According to r2SCAN+U, the (021) face of cobalt palladium platinum oxide CoPdPt2O6 (space group Cmmm) (outermost layer 2 O, subsurface O) has an energy separation of unfilled surface states below the conduction-band bottom of 0.47 eV and a direction-averaged surface stress (tensile positive) of 2.2 N/m.

At the DFT (r2SCAN) level, the (100) surface of W2As3 (space group C2/m) (ending in As over As, As and W) shows a direction-averaged surface stress (tensile positive) of 2.9 N/m.

According to DFT (r2SCAN), the (010) face of Cd2OS (space group Cm) (outermost layer Cd2OS, subsurface Cd2OS) has a direction-averaged surface stress (tensile positive) of -0.1 N/m.

According to r2SCAN with HSE06 band edges, a Se_Ga center in GaPSeS3 (space group P1) has a (+/0) level relative to the valence band maximum of 0.99 eV, a (+/0) level's depth below the conduction band minimum of 2.15 eV, a (0/-) level relative to the valence band maximum of 1.50 eV and a (0/-) level's depth below the conduction band minimum of 1.63 eV.

According to hybrid DFT (HSE06), the (111) face of AgBiFe2O8 (space group P1) (outermost layer O, subsurface FeO, from the bulk band edges) has an electron affinity of 5.51 eV.

At the r2SCAN with HSE06 band edges level, vanadium on the Zn site in silver zinc indium sulfide Ag2ZnIn2S5 (space group Cm) (Δμ at the growth limit of lowest defect ΔHf) (remark: further charges may be stable) shows an E_form at the VBM (q = +2) of 0.69 eV, an E_form at the VBM (q = +1) of 0.09 eV and an E_form at the VBM (q = 0) of 1.20 eV.

According to r2SCAN with HSE06 band edges, Cr on Sc's site in ScTiSbO6 (space group P-31c) (in the growth that favours it most) has an E_form at the VBM (q = +3) of -2.76 eV, an E_form at the VBM (q = +2) of -1.71 eV, an E_form at the VBM (q = +1) of -0.62 eV, an E_form at the VBM (q = 0) of 0.86 eV and an E_form at the VBM (q = -1) of 4.75 eV.

At the DFT (r2SCAN) level, the (100) surface of SrIrIn5 (space group P4/mmm) (ending in half a plane of In over SrIrIn2) shows a surface energy per unit area of 0.84 J m⁻².

At the hybrid DFT (HSE06) level, P on Si's site in Ac3Si2S8I (space group C2/c) shows a (+/-) level relative to the valence band maximum of 2.64 eV, a (+/-) level's depth below the conduction band minimum of 1.37 eV, a (-/3-) level relative to the valence band maximum of 3.35 eV and a (-/3-) level's depth below the conduction band minimum of 0.66 eV.

At the hybrid DFT (HSE06) level, Cd on Ge's site in Ag2CdGeS4 (space group Pmn21) (remark: further charges may be stable) shows a (+/0) level relative to the valence band maximum of 0.04 eV, a (+/0) level's depth below the conduction band minimum of 1.72 eV, a (0/2-) level relative to the valence band maximum of 0.82 eV and a (0/2-) level's depth below the conduction band minimum of 0.94 eV.

According to r2SCAN with HSE06 band edges, a V_Cd center in calcium cadmium oxide Ca9CdO10 (space group C2/m) (remark: further charges may be stable) has a (-/2-) level relative to the valence band maximum of 1.47 eV and a (-/2-) level's depth below the conduction band minimum of 3.62 eV.

At the DFT (r2SCAN) level, the (110) face of lanthanum cuprate (La2CuO4) (space group Cmce) (outermost layer half a layer of Cu, subsurface La) shows a shift of the outer Cu atoms toward the vacuum, relative to the slab midplane of -0.47 Å.

At the DFT (r2SCAN) level, the (011) surface of Sr3CaGe2 (space group Ibam) (ending in Ge over Sr, from the bulk band edges) shows an electron affinity of 2.83 eV.

At the DFT (r2SCAN) level, O_i migration in rocksalt titanium monocarbide shows a three-dimensional migration energy of 4.33 eV.

At the r2SCAN with HSE06 band edges level, a V_O center in trirutile zinc tantalate (Wyckoff position 4f (0.31, 0.31, 0)) (remark: further charges may be stable) shows a (2+/0) level relative to the valence band maximum of 3.35 eV and a (2+/0) level's depth below the conduction band minimum of 1.12 eV.

At the DFT (r2SCAN) level, the (100) face of Na2KBN2 (space group I4/mmm) (outermost layer Na2KBN2, subsurface Na2KBN2) shows a surface energy per unit area of 0.60 J m⁻².